Q: What does HSE06 give for monoclinic HgSn2ZnS4 (C2/m, monoclinic)?
A: The theoretical smallest direct gap is 1.659 eV and the direction-averaged hole mass mh (harmonic mean) is 0.332 m0.

Q: What does PET-MAD-S 1.6 (machine-learned potential) give for trigonal Cd6S5Se (P3m1, trigonal)?
A: The formation enthalpy is -0.8 eV per atom.

Q: What does PET-OMat-S (machine-learned potential) give for rhombohedral GeSi8C (R3m, rhombohedral)?
A: The lowest optical-branch frequency at the BZ center (negative for an imaginary mode) is 70.55 1/cm.

Task: estimate the GAM result for tetragonal HfRuNiSi2 (I-4m2, tetragonal).
Answer: D(E) averaged from about 0.2 eV below to about 0.2 eV above EF 0.449 states/eV per atom, G_Hill 114.1 GPa, polycrystalline Young's modulus (Hill) 292.4 GPa, elastic modulus C11 299.1 GPa, elastic modulus C12 201.0 GPa and elastic modulus C13 156.4 GPa

Q: What does HSE06 give for trigonal CaSn2Se3 (P-3m1, trigonal) (remark: without LO-TO splitting)?
A: The highest phonon wavenumber at q = 0 (without LO–TO splitting) is 211 1/cm.

Task: estimate the r2SCAN+D3(BJ) result for monoclinic CaHOAt (C2/m, monoclinic).
Answer: V/N 22 Å^3/atom

Task: estimate the PBEsol result for trigonal LiSrRhF6 (P312, trigonal) (remark: without LO-TO splitting).
Answer: highest phonon wavenumber at q = 0 (without LO–TO splitting) 543 1/cm

Q: What does r2SCAN give for Y3Ag2AuCu3In3 (Imm2)?
A: The average distance from Au to its 8 nearest neighbors is 2.933 Å.